Calculated properties

Compound  Case  Theory  Result
aqueous-phase [Co(C₆H₄NO₂)(H₂O)₄]+  octahedral, quartet, ligand bound by 1 carboxyl O and 1 ring N; ligand, in any protonation state: picolinate  B3LYP-D4/C-PCM with no outer waters  O–H distance for the bond involving the most positive hydrogen atom 0.971 angstrom; zero point energy EZP 500.4 kJ/mol; coordination number of the Co center 6
aqueous [Cu(NH3)(H2O)2]⁺  distorted T-shaped, singlet  B3LYP-D4/C-PCM with no outer waters  O–H distance for the bond involving the most positive hydrogen atom 0.971 angstrom; zero point energy EZP 224.5 kJ/mol; coordination number of the Cu center 3
aqueous [Hg(C2O4)(H2O)3]  distorted square pyramidal, singlet, ligand bound by 2 carboxyl O; ligand, in any protonation state: oxalate  B3LYP-D4/C-PCM with no outer waters  O–H distance for the bond involving the most positive hydrogen atom 0.973 angstrom; zero point energy EZP 253.9 kJ/mol; coordination number of the Hg center 5
aqueous [Co(C2H3O2)(H2O)5]²⁺  octahedral, singlet, ligand bound by 1 carboxyl O; ligand, in any protonation state: acetate  B3LYP-D4/C-PCM with no outer waters  O–H distance for the bond involving the most positive hydrogen atom 0.975 angstrom; zero point energy EZP 476.8 kJ/mol; coordination number of the Co center 6